Calculated properties

Crystal	Space group	System	Theory	Remark	Result
Cr3Te2Se	P-6m2, hexagonal	(11-20) facet, d_slab = 7.6 Å	DFT (PBE)	doubtful: it includes the strain energy of another functional's geometry	γ_surf 0.33 J/m²
NbWMoS6	Cm	-	PBE+D3(BJ)	-	V/N 17.5 Å³ per atom